{"compound": "Tb-doped m-HfO2 (P21/c), 6.25 cat% Tb, with 1.56% compensating O vacancies", "system": "no applied stress, one SQS realization with cell contents Hf30Tb2O63", "method": "r²SCAN+rVV10", "mean static permittivity (at fixed strain)": 17.1, "lowest principal static permittivity (at fixed strain)": 14.4, "middle principal static permittivity (at fixed strain)": 17.6, "highest principal static permittivity (at fixed strain)": 19.2}